Calculated properties

r2SCAN meta-GGA run on Bi₃Th₄PaO₁₅(101̄1) surface [No. 160] finished: surface energy = 0.72 J/m²